DFT results

* TiO2 anatase, (112) film at +0.5% biaxial strain, space group C2/c, the ideal anatase cell's axes a ≤ b: PBEsol (remark: not checked against measurements) length of lattice vector a 3.772 Å, b 3.772 Å, length of lattice vector c 9.581 Å, cell volume divided by the number of formula units 34.08 Å3, largest deviation of α, β or γ from 90° 0.5 °
* amorphous form of InGaZnO4, O atom (bonded to 2 Ga and 2 Zn; 3.54 Å from the defect) at an O vacancy (charge +2; the missing O was bonded to 2 In, 1 Ga and 1 Zn; nearest metals In at 2.3 Å, Zn at 2.4 Å, In at 2.5 Å, Ga at 2.8 Å and Zn at 3.3 Å): r2SCAN (remark: not checked against measurements; a learned potential made the glass; without the cell's charged background, about 0.2 eV higher per unit of positive charge; with the core hole its sign may differ) initial-state O 1s core-level shift (CLS) from the mean O binding energy in the defect-free film 0.15 eV, change in the atom's initial-state O 1s binding energy on introducing the defect 0.22 eV
* the gas-phase reaction AlH2(MeCp) → AlH(MeCp) + H: RPBE//PBE0-D3(BJ) (remark: not checked against measurements) ΔH_298K of reaction 304.4 kJ mol⁻¹
* cyclo[CH(O)CH2CH2CHCHCH]* → chd* + O* on Mo(110), chd: 1,3-cyclohexadiene: optB88-vdW//rev-vdW-DF2 (remark: the same calculation in rev-vdW-DF2 missed its lab check) activation barrier relative to the adsorbed reactant 0.29 eV
* a-Si3N4 with 4.3 NH2/nm² and 4.3 NH/nm², reaction AlH3(NMe3) → AlH3* + NMe3 (AlH3(NMe3) = trihydrido(trimethylamine)aluminium), 1.16 nm² cell: r2SCAN+rVV10 (remark: one patch of a glass that a learned potential made; the saddle may be that of another motion; the slab has a lower form) dTS(Al–N) of the bond formed in the reaction 2.01 Å, dTS(Al–N) of the bond cleaved in the reaction 3.23 Å, lower bound on the imaginary frequency along the reaction coordinate at the transition state 44 1/cm, ΔZPE‡ relative to the separated reactants 0.00 eV
* Hf(NEtMe)4 adsorbed on Ru(0001), with a quarter layer of O in hcp hollows (2×2), coverage 0.57 per nm², intact: vdW-DF2 (remark: not checked against measurements) adsorption energy (negative if bound) -1.37 eV
* slab model of the orthorhombic Pca21 Hf0.5Zr0.5O2 (011) surface (free-standing, 8 cation layers), polar axis c, Hf and Zr in alternate planes, 1×2 cell, with 1 × (O²⁻ added on the positive face and O²⁻ taken off on the negative face) per 75 Å² cell: r2SCAN+rVV10 (remark: not checked against measurements) tensile (+) or compressive (−) surface stress along the cell's 5.25 Å axis -0.57 N/m, surface stress perpendicular to the 5.25 Å cell edge (tensile positive) 5.20 N/m, magnitude of the surface shear stress along the 5.25 Å cell edge 0.21 N/m
* an O vacancy near the interface of amorphous Al2O3 on amorphous InGaZnO4, 3.1 Å into the amorphous Al2O3 from interface 2, at a site bonded to 3 Al, Fermi level at the VBM of amorphous InGaZnO4, against O2 molecules: r2SCAN (remark: one site in one model; not checked against measurements) formation energy (q = +1) 3.19 eV, formation energy (q = 0) 5.90 eV
* ferroelectric LiTaO3 in R3c, interstitial As, with the pure elements as reservoirs: HSE06 (remark: a lower state may be missing; the guest may have taken a host atom's site; not checked against measurements) charge-state +3 formation energy (EF at the VB maximum) -6.90 eV
* Ca adatom on free-standing graphene with a 21.8° tilt grain boundary of pentagon-heptagon pairs, at the transition state for passing through: r2SCAN+rVV10 magnitude of z relative to the sheet midplane 0.06 Å, Bader effective charge of Ca, positive for electron loss 1.35 e, atomic moment of calcium by Hirshfeld analysis 0.00 μB, total magnetisation 0 μB, shortest Ca–C interatomic distance 2.02 Å, sheet distortion energy (E_dist) 10.00 eV
* alpha-quartz SiO2, Te_O, in its lowest form at each charge: HSE06 (remark: not checked against measurements) defect relaxation volume in charge state +1 at EF = E_VBM 34.7 Å3, relaxation volume for q = +1, EF at the CBM 51.5 Å3
* an isolated pair of neutral Mg and Hf atoms, lowest electronic state found, head-on collision, by centre-of-mass energy: scalar-relativistic MP2 (remark: not checked against measurements; lacks spin-orbit coupling, which matters here) minimum approach distance at an energy of 3 eV 2.067 Å, minimum approach distance at an energy of 10 eV 1.637 Å, minimum approach distance at an energy of 30 eV 1.322 Å, minimum approach distance at an energy of 100 eV 1.015 Å
* amorphous HfO2 with 6.7 F/nm², reaction Hf* + 4 F* + CO(g) → Hf vacancy + HfF4(CO)(g) at a top Hf atom (originally bonded to 5 F and 1 O), 1.19 nm² cell: HSE06-D3(BJ)//r2SCAN+rVV10 (remark: not checked against measurements; one patch of a glass that a learned potential made; the surface is metastable, as it has a lower form) overall reaction energy, normalized per atom removed 3.67 eV
* bromellite (BeO), diffusion of interstitial H, path: the lowest for long-range travel within one plane, charge -1: PBEsol (remark: not checked against measurements) migration barrier Em 1.35 eV, activation volume for migration (positive when the barrier increases with pressure) 3.6 Å3, strain derivative of the migration barrier for biaxial strain in the (001) plane (tensile positive) -5 meV/%, lower limit over orientations of the slope of hopping barrier versus tensile strain, uniaxial loading along [100] -2 meV/%, largest (most positive) strain coefficient of the migration energy among orientations, under uniaxial tension along [100] -1 meV/%
* amorphous form of In2O3, In atom (neighbours O at 2.11, 2.15, 2.17, 2.21 and 2.25 Å; H at 1.93 Å; nearest metal In at 3.23 Å; 1.93 Å from the defect) at an O vacancy holding two H (charge +2; as one H on metal and a hydroxyl; the missing O was bonded to 4 In; nearest metals In at 1.9 Å, In at 2.2 Å, In at 2.3 Å, In at 2.5 Å and In at 3.7 Å): LAK ΔSCF on r2SCAN geometries (remark: not checked against measurements; a learned potential made the glass; without the cell's charged background, about 0.2 eV higher per unit of positive charge) In 3d binding energy relative to the average for indium in the defect-free film 0.05 eV
* In-site-doped InGaZnO4 (R3m, Al/(Al + In) = 6.25 at.%, N_Al = 7.7×10²⁰ cm⁻³), crystal with Ga and Zn in separate layers, periodic array of neutral dopants, at the undoped r2SCAN lattice, no spin-orbit coupling: TASK on r2SCAN geometries (remark: not checked against measurements) doping-induced valence band edge shift (aligned at the host cores) 0.006 eV, valence-band-edge spectral weight after doping 98 %, projection of the VBM state onto Al 0.0 %, EC(doped) − EC(undoped) with the host cores aligned 0.007 eV, fraction of spectral weight preserved at the conduction band edge 100 %, Al character at the bottom of the conduction band 0.4 %
* isolated neutral Ar–Mo atom pair, lowest electronic state found, spin-unrestricted: scalar-relativistic r2SCAN net number of unpaired spins at a separation of 3.25 Å 6, net number of unpaired spins at a separation of 3.5 Å 6
* isolated neutral Cu–Rh atom pair, lowest electronic state found, relative to the separate atoms: scalar-relativistic MP2 (remark: not checked against measurements) pair potential V(r) at r = 1.4 Å 16.59 eV, pair potential V(r) at r = 1.5 Å 9.356 eV, pair potential V(r) at r = 1.6 Å 4.910 eV, pair potential V(r) at r = 1.8 Å 0.918 eV, pair potential V(r) at r = 2 Å -1.109 eV, pair potential V(r) at r = 2.2 Å -1.802 eV
* one In atom on suspended graphene with a H-saturated double vacancy, each of its 4 edge atoms bearing one H: r2SCAN+rVV10 (remark: this method missed its lab check) E_ads at the most favorable site, referenced to the isolated atom, positive for binding 1.09 eV, penetration transition-state energy vs. free atom 2.29 eV, energy at the most stable site relative to bulk In 1.56 eV, formation energy of the pass-through transition state, referenced to bulk In 4.93 eV, ΔE_min (ref. adatom on pristine sheet) -0.15 eV, energy change from an adatom on the pristine sheet to the transition state for crossing the sheet 3.23 eV
* zinc-blende InP in F-43m, Au on In's site, net spin 3 μB at charge +1 and 2 μB at charge 0: DD-r2SCAN (remark: the spin is unsure) mass-weighted displacement ΔQ between charge states +1 and 0 2.99 amu^½ Å, largest atomic displacement between the +1 and 0 charge states 0.13 Å
* gas-phase reaction TiCl4 + H2 → TiHCl3 + HCl: transition-state theory on r2SCAN-D4//PBE0-D3(BJ) (remark: not checked against measurements; the saddle lies below the separated products) log10(k_obs/s⁻¹) under pseudo-first-order conditions, 100 Pa co-reactant, 200 °C -14.2, log10(k_obs/s⁻¹) under pseudo-first-order conditions, 100 Pa co-reactant, 300 °C -10.9, log10(k_obs/s⁻¹) under pseudo-first-order conditions, 100 Pa co-reactant, 400 °C -8.5
* polar o-ZrO2 with 6.25% of the cations replaced by Al and 1.56% of the O sites left vacant as compensation, clamped to the polar phase's (111) plane at -1% biaxial strain, in its own lowest orientation, one quasi-random Zr30Al2O63 cell: HSE06 on r2SCAN+rVV10 geometries (remark: not checked against measurements; the polar phase is strongly distorted; the best-oriented polar phase is strongly distorted) top of the occupied states relative to that of the polar orthorhombic Pca2_1 film, anion-aligned 0.00 eV, E_CBM − E_CBM(polar Pca21 film), aligned at the anions 0.00 eV
* clean TiN(100), C atom (bonded to 2 F and C, and to Ti of the surface; one of 2 alike) of intact adsorbed hexafluorobutadiene, coverage 0.86 per nm²: r2SCAN+rVV10 (remark: partly dissociated, with a bond stretched by over 18%; at best metastable, as a reacted form is lower) C-F bond length (min) 1.37 Å, largest bonded C–F distance 1.56 Å, r(C-C) 1.48 Å, interatomic distance of the C-Ti bond (adsorbate to substrate) 2.26 Å, height relative to the topmost heavy atom of the surface before adsorption 2.1 Å
* oxidative attack by aqueous H2O2 on the Ge–H bond of the Ge model cluster Ge(GeH3)(OH)2-H, 3 further explicit waters, etchant at 1 mol/L, one-step oxidation: PBE0-D3(BJ)/SMD//B3LYP-D4 (remark: this method missed its lab check; B3LYP-D4 and ωB97M-V disagree, so the saddle may be misplaced; ωB97M-V's barriers for Ge and SiGe are far above those from measured etch rates) Gibbs free energy barrier at 25 °C (largest rise from the reactants or any preceding minimum) 126.1 kJ mol⁻¹, base-10 logarithm of the per-bond Eyring rate in s⁻¹ at 25 °C and an etchant concentration of 1 mol L⁻¹ -9.3